BaTiO3 in Amm2, Cl substituting for O (next to 1 Ti), under +0.5% of biaxial strain in the (001) plane, 5.56% Cl
functional: GGA-PBE
lattice parameter a: 4.002 angstrom
b: 5.837 angstrom
unit-cell parameter c: 5.916 angstrom
mean nearest-neighbor distance d_NN of the dopant site: 2.426 angstrom
relative change in volume per atom: 1.185 %

WMoS4 in Pmma, no. 51, sheet, 1-layer
functional: rev-vdW-DF2
ionization energy: 6.03 eV

Ge2SnN4 in Pm, no. 6
functional: GGA-PBE
electron effective mass: 0.17 mₑ

Cs2Pb2Cl3I3 in Pmmm, no. 47
functional: GGA-PBEsol
electron effective mass: 0.17 mₑ

SnGe4Se2Te3(010) slab in Cm, no. 8, 6.2 Å thin film
functional: DFT-LDA
ionization energy: 4.92 eV

orthorhombic SrRuO3(001) slab, 11.2 Å thin film
functional: GGA-PBE
electronic density of states near the Fermi level (within about 0.2 eV): 0.406 states/eV per atom
spin polarization P close to the Fermi level: -49.87 %

HfSnO4(100) slab in Cmmm, no. 65, 13.4 Å thin film
functional: DFT-LDA
E_vac − E_CBM: 6.21 eV

MnCoPdNi(110) slab in Pmm2, no. 25, 6.3 Å thin film
functional: GGA-PBE
calculated band gap: 0.00 eV

cubic SrTiO3 in Pm-3m, neutral O vacancy, 40-atom cell, from the pure elements
functional: RPBE
remark: doubtful: it includes the strain energy of another functional's geometry
ΔE_f: 4.94 eV

Sb4SeS3I4 in Pm, no. 6
functional: PET-OMat-S+D3(BJ) (machine-learned potential)
bulk modulus B_0: 21 GPa

ZrSeS, sheet
functional: PET-OMat-S (machine-learned potential)
remark: doubtful: the cell and its end members may not have kept one structure
alloy formation energy referenced to the corresponding ZrS2 and ZrSe2 sheets: 1.176 meV per atom

AuCu(100) slab in Pmmn, no. 59, 5.6 Å thin film
functional: GGA-PBE
work function Φ: 4.79 eV